HfVN2 (I41/amd) was studied in SevenNet-0 (machine-learned potential) (remark: not the ground state), where its compression modulus equals 278 GPa.

CrNi4 (I4/m) was studied in MACE-MPA-0 (machine-learned potential), where its maximum phonon frequency at Γ (simulation cell) equals 256.1 cm-1.